| Formula | Case | Method | Remark | Result |
|---|---|---|---|---|
| amorphous SiO2 film surface with an areal OH density of 4.1/nm² | reaction O-H* + MoO2Br2 → O-MoO2Br* + HBr at a full inhibitor layer of acetic acid (bound by AcOH + OH* → C2H3O2* + H2O; 3.4 per nm²), 1.45 nm² cell | HSE06-D3(BJ)//r2SCAN+rVV10 | not checked against measurements; one patch of a glass that a learned potential made; the slab has a lower form | transition-state energy (relative to the separated reactants) 0.71 eV; activation barrier (from the adsorbed state) 1.64 eV; shift of the transition-state energy by the inhibitor (inhibited less uninhibited surface, each at its best site) 0.77 eV; reaction energy (from the separated reactants to the adsorbed products) -0.32 eV; reaction energy (from the separated reactants to the separated products) 0.07 eV |
| hydrogenated amorphous silicon carbonitride (SiCN:H) with 39% H (modelled as Si36N22C28H54) | reaction Si-CH3 + H2 → Si-H + CH4 of one molecule with one Si-CH3 bond, at one 1.85 Å bond picked for a low product, with the attacked Si bonded to 2 N and 2 C, and the leaving C to 3 H and 1 Si at angles of 108°, 110° and 114° to the bond | rev-vdW-DF2 on r2SCAN+rVV10 geometries | barely checked against measurements; the glass is a bond-switching model; other bonds change too; probably about 0.2 eV too low, to judge by coupled cluster on molecules | transition-state energy (relative to the free gas and the empty glass) 2.77 eV; activation barrier (from the molecule's lowest state beside the bond) 2.80 eV |
| clean (100) surface of TiN | reaction Ru(dmbd)(CO)3 → Ru(dmbd)(CO)2* + CO* (Ru(dmbd)(CO)3 = tricarbonyl(2,3-dimethylbutadiene)ruthenium) at a full inhibitor layer of pyridine (bound by pyridine → C5H4N* + ½ H2; 4.5 per nm²), less one molecule per cell,, 1.78 nm² cell | r2SCAN+rVV10 | not checked against measurements | transition-state energy (relative to the separated reactants) 1.05 eV; shift of the transition-state energy by the inhibitor (inhibited less uninhibited surface, each at its best site) 2.04 eV; reaction energy (from the separated reactants to the adsorbed products) 0.14 eV |
| amorphous Al2O3 with 7.2 OH per nm² | reaction O-H* + WF6 → O-WF5* + HF, 1.11 nm² cell | rev-vdW-DF2//r2SCAN+rVV10 | r2SCAN+rVV10 missed its lab check on barriers; a higher saddle may lie on the way; one patch of a glass that a learned potential made; other bonds change too; the slab has a lower form | transition-state energy (relative to the separated reactants) -0.47 eV |
| amorphous Si3N4, surface groups: 4.3 NH2/nm² + 4.3 NH/nm² | reaction [C5H7O2]* + WCl5 → Cl* + [C5H7O2]WCl4 at a full inhibitor layer of acetylacetone (enol) (bound by Hacac + NH2* → C5H7O2* + NH3; 3.4 per nm²), 1.16 nm² cell | optB88-vdW//r2SCAN+rVV10 | not checked against measurements; a higher saddle may lie on the way; from a constrained structure, not a true saddle; its edge-sharing tetrahedra may be unusually reactive; one patch of a glass that a learned potential made; the slab has a lower form | transition-state energy (relative to the separated reactants) 2.34 eV; activation barrier (from the adsorbed state) 4.09 eV |
| non-crystalline HfO2 | reaction Hf-O + H2 → Hf-H + H-O of one molecule with one Hf-O bond, at one 1.92 Å bond picked for a low transition state, with the attacked Hf bonded to 7 O, and the leaving O to 2 Hf at an angle of 113° to the bond | PBE0-D3(BJ) on r2SCAN+rVV10 geometries | barely checked against measurements; a learned potential made the glass; other bonds change too; probably about 0.2 eV too low, to judge by coupled cluster on molecules; the search is unsure in glasses with a metal; the attacked bond doesn't fully break; a higher saddle may lie on the way | transition-state energy (relative to the free gas and the empty glass) 0.56 eV; activation barrier (from the molecule's lowest state beside the bond) 0.64 eV |
| clean W(110) | reaction HfCp(NMe2)3 → C11H22HfN3* + H* (by C-H scission; HfCp(NMe2)3 = (cyclopentadienyl)tris(dimethylamido)hafnium) at a full inhibitor layer of diethyl sulfide (bound by Et2S → C2H5S* + C2H5*; 2.7 per nm²), less one molecule per cell,, 1.48 nm² cell | rev-vdW-DF2//r2SCAN+rVV10 | not checked against measurements; an unconfirmed saddle; the inhibitors move aside, over an unknown barrier | transition-state energy (relative to the separated reactants) -0.61 eV; activation barrier (from the adsorbed state) 0.31 eV; shift of the transition-state energy by the inhibitor (inhibited less uninhibited surface, each at its best site) 2.05 eV |
| bare Cu(111) | reaction Ru(EtCp)2 → C14H17Ru* + H* (by C-H scission; Ru(EtCp)2 = bis(ethylcyclopentadienyl)ruthenium) at a full inhibitor layer of 1-octanethiol (bound by OctSH → C8H17S* + ½ H2; 6.1 per nm²), 1.48 nm² cell | optB88-vdW//r2SCAN+rVV10 | not checked against measurements; a structure isn't fully relaxed; a surface atom is drawn up, over an unknown barrier; from a constrained structure, not a true saddle | transition-state energy (relative to the separated reactants) 8.75 eV; activation barrier (from the adsorbed state) 9.40 eV; shift of the transition-state energy by the inhibitor (inhibited less uninhibited surface, each at its best site) 8.57 eV |
| clean Ru(0001) | reaction Ru(chd)(CO)3 → Ru(chd)(CO)2* + CO* (Ru(chd)(CO)3 = tricarbonyl(1,3-cyclohexadiene)ruthenium) at a full inhibitor layer of 3-hexyne (bound by hexyne → C6H9* + ½ H2; 3.2 per nm²), 1.57 nm² cell | optB88-vdW//r2SCAN+rVV10 | not checked against measurements; a higher saddle may lie on the way; from a constrained structure, not a true saddle | transition-state energy (relative to the separated reactants) 1.09 eV; activation barrier (from the adsorbed state) 1.69 eV; shift of the transition-state energy by the inhibitor (inhibited less uninhibited surface, each at its best site) 4.32 eV |
| amorphous SiBCN with 8 at.% H (Si28B24N54C8H10 model) | reaction Si-N + H2 → Si-H + H-N of one molecule with one Si-N bond, at one 1.9 Å bond picked for a low product, with the attacked Si bonded to 3 N and 1 C, and the leaving N to 1 B and 2 Si at angles of 103° and 154° to the bond | r2SCAN on r2SCAN+rVV10 geometries | barely checked against measurements; the glass is a bond-switching model; other bonds change too; this glass's gap and easiest reactions may be those of defects; probably about 0.2 eV too low, to judge by coupled cluster on molecules | transition-state energy (relative to the free gas and the empty glass) 1.74 eV; activation barrier (from the molecule's lowest state beside the bond) 0.08 eV |
| non-crystalline HfSiO4 | reaction Hf-O + H2O → Hf-OH + H-O of one molecule with one Hf-O bond, lowest found in a search over such bonds | rev-vdW-DF2 on r2SCAN+rVV10 geometries | barely checked against measurements; a learned potential made the glass; probably about 0.2 eV too low, to judge by coupled cluster on molecules; the search is unsure in glasses with a metal; the molecule may have easier ways to react; the attacked bond doesn't fully break | transition-state energy (relative to the free gas and the empty glass) -0.64 eV |
| clean Mo(110) | reaction Hf(NMe2)4 → Hf(NMe2)3* + NMe2* (Hf(NMe2)4 = tetrakis(dimethylamido)hafnium) at a full inhibitor layer of ethanol (bound by EtOH → C2H5O* + ½ H2; 5.9 per nm²), 1.54 nm² cell | rev-vdW-DF2//r2SCAN+rVV10 | not checked against measurements | transition-state energy (relative to the separated reactants) 2.66 eV; activation barrier (from the adsorbed state) 3.22 eV; shift of the transition-state energy by the inhibitor (inhibited less uninhibited surface, each at its best site) 5.40 eV |
| porous organosilicate glass (SiCOH) with two methyl groups to three Si (modelled as Si27C18O45H54) | reaction Si-CH3 + H2 → Si-H + CH4 of one molecule with one Si-CH3 bond, at one 1.84 Å bond picked for a low transition state, with the attacked Si bonded to 3 O and 1 C, and the leaving C to 3 H and 1 Si at angles of 109°, 111° and 112° to the bond | rev-vdW-DF2 on r2SCAN+rVV10 geometries | barely checked against measurements; the glass is a bond-switching model; other bonds change too; probably about 0.2 eV too low, to judge by coupled cluster on molecules | transition-state energy (relative to the free gas and the empty glass) 2.87 eV; activation barrier (from the molecule's lowest state beside the bond) 2.95 eV |
| phosphosilicate glass with one P to eight Si (modelled as Si32P4O74) | reaction Si-O + HBr → Si-Br + H-O of one molecule with one Si-O bond, lowest found in a search over such bonds | r2SCAN on r2SCAN+rVV10 geometries | barely checked against measurements; the glass is a bond-switching model; probably about 0.2 eV too low, to judge by coupled cluster on molecules | transition-state energy (relative to the free gas and the empty glass) 0.87 eV |
| clean Co(0001) | reaction Hf(NMe2)4 → C8H23HfN4* + H* (by C-H scission; Hf(NMe2)4 = tetrakis(dimethylamido)hafnium) at a full inhibitor layer of bis(dimethylamino)dimethylsilane (bound by SiMe2(NMe2)2 → SiC6H17N2* + ½ H2; 0.7 per nm²), 1.47 nm² cell | r2SCAN+rVV10 | not checked against measurements | transition-state energy (relative to the separated reactants) -0.35 eV; activation barrier (from the adsorbed state) 1.53 eV; reaction energy (from the separated reactants to the adsorbed products) -1.83 eV |
| Si22C22O33H66 supercell representing low-k OSG (SiCOH) with one terminal methyl per Si | reaction Si-CH3 + H2 → Si-H + CH4 of one molecule with one Si-CH3 bond, at one 1.85 Å bond picked for a low transition state, with the attacked Si bonded to 2 O and 2 C, and the leaving C to 3 H and 1 Si at angles of 111°, 111° and 113° to the bond | rev-vdW-DF2 on r2SCAN+rVV10 geometries | barely checked against measurements; the glass is a bond-switching model; other bonds change too; probably about 0.2 eV too low, to judge by coupled cluster on molecules | transition-state energy (relative to the free gas and the empty glass) 2.81 eV; activation barrier (from the molecule's lowest state beside the bond) 2.91 eV |